CrZrTe₄ in No. 10; r2SCAN+rVV10; density: 6.33 g/cm3; signed distance to the hull of all other phases (positive above): 51 meV per atom; E_coh: 3.97 eV atom⁻¹; D(EF): 0.38 per eV per atom
Cu₂ZnSiTe₂S₂ in No. 5; DFT (r2SCAN); density: 5.13 g/cm3; signed distance to the hull of all other phases (positive above): 54 meV per atom; E_coh: 3.45 eV atom⁻¹
Sc3AsTe3 in I4132; DFT (r2SCAN); density: 5.22 g/cm3; signed distance to the hull of all other phases (positive above): 22 meV per atom; E_coh: 4.57 eV atom⁻¹; D(EF): 0.05 per eV per atom
K₂SnAs₂S₆ in No. 147; r2SCAN+rVV10; density: 3.23 g/cm3; signed distance to the hull of all other phases (positive above): -30 meV per atom; E_coh: 3.45 eV atom⁻¹ [measured: K2SnAs2S6 (phase not stated): density 3.18 g/cm³ (calculated from X-ray cell)]
CaPbTi₂O₆ in No. 38; DFT-PBEsol; density: 5.86 g/cm3; signed distance to the hull of all other phases (positive above): 16 meV per atom
Hf₃Al₃C₅ in No. 194; DFT (r2SCAN); density: 8.60 g/cm3; signed distance to the hull of all other phases (positive above): -4 meV per atom; E_coh: 6.89 eV atom⁻¹; D(EF): 0.07 per eV per atom
ZrSiTe in No. 129; r2SCAN+rVV10; density: 6.12 g/cm3; signed distance to the hull of all other phases (positive above): -46 meV per atom; E_coh: 5.35 eV atom⁻¹; D(EF): 0.21 per eV per atom [measured: density 6.309 g/cm³ (tetragonal, X-ray density from lattice parameters)]
Bi3Al5O12 in Ia-3d; DFT (r2SCAN); density: 6.86 g/cm3; signed distance to the hull of all other phases (positive above): 59 meV per atom; E_coh: 5.46 eV atom⁻¹
Al2GeSe in I-42d; r2SCAN+rVV10; density: 3.63 g/cm3; signed distance to the hull of all other phases (positive above): 19 meV per atom; E_coh: 3.98 eV atom⁻¹
Zn2Sn2SbAs3 in C2; r2SCAN+rVV10; density: 5.62 g/cm3; signed distance to the hull of all other phases (positive above): 14 meV per atom; E_coh: 2.98 eV atom⁻¹
Ba₁₀Bi₄O₃ in No. 139; DFT (r2SCAN); density: 6.38 g/cm3; E_coh: 3.92 eV atom⁻¹; D(EF): 0.45 per eV per atom
Zr₄TaN₄ in No. 87; DFT (r2SCAN); density: 8.58 g/cm3; signed distance to the hull of all other phases (positive above): 73 meV per atom; E_coh: 7.21 eV atom⁻¹; D(EF): 0.28 per eV per atom
2H-WS2 in P63/mmc; r2SCAN+rVV10; density: 7.58 g/cm3; signed distance to the hull of all other phases (positive above): -916 meV per atom; E_coh: 5.77 eV atom⁻¹ [measured: density 7.4 g/cm³, cohesive energy 5.71 eV per atom (heats of formation)]
NaIn₂Ga in No. 62; r2SCAN+rVV10; density: 5.66 g/cm3; signed distance to the hull of all other phases (positive above): 21 meV per atom; E_coh: 2.53 eV atom⁻¹; D(EF): 0.33 per eV per atom
CuGeAsSe in No. 160; r2SCAN+rVV10; density: 5.61 g/cm3; signed distance to the hull of all other phases (positive above): -4 meV per atom; E_coh: 3.67 eV atom⁻¹; D(EF): 0.12 per eV per atom
ScInN₂ in No. 33; DFT (r2SCAN); density: 5.22 g/cm3; signed distance to the hull of all other phases (positive above): 150 meV per atom; E_coh: 4.99 eV atom⁻¹
Sr₃WO₆ in No. 14; DFT (r2SCAN); density: 6.11 g/cm3; signed distance to the hull of all other phases (positive above): 6 meV per atom; E_coh: 6.03 eV atom⁻¹
ZrTiAs2 in P-3m1; DFT (r2SCAN); density: 6.22 g/cm3; signed distance to the hull of all other phases (positive above): 44 meV per atom; E_coh: 5.17 eV atom⁻¹; D(EF): 0.69 per eV per atom
YRhGe₂ in No. 63; DFT (r2SCAN); density: 7.31 g/cm3; signed distance to the hull of all other phases (positive above): 56 meV per atom; E_coh: 5.17 eV atom⁻¹; D(EF): 0.38 per eV per atom
ScMg2Al in Pmmm; DFT (r2SCAN); density: 2.45 g/cm3; signed distance to the hull of all other phases (positive above): 37 meV per atom; E_coh: 2.96 eV atom⁻¹; D(EF): 0.43 per eV per atom
Sr2RhGa in R3m; rev-vdW-DF2; density: 4.50 g/cm3; signed distance to the hull of all other phases (positive above): 5 meV per atom; D(EF): 0.71 per eV per atom
BaCdSbP in No. 139; r2SCAN+rVV10; density: 5.95 g/cm3; signed distance to the hull of all other phases (positive above): 34 meV per atom; E_coh: 3.26 eV atom⁻¹
cubic Sr₂Si in No. 225; DFT (r2SCAN); density: 3.04 g/cm3; signed distance to the hull of all other phases (positive above): 6 meV per atom; E_coh: 3.21 eV atom⁻¹
A15 Nb₃Ge in No. 223; DFT (r2SCAN); density: 8.57 g/cm3; signed distance to the hull of all other phases (positive above): 50 meV per atom; D(EF): 1.35 per eV per atom [measured: density 8.47 g/cm³ (β-W type, X-ray density)]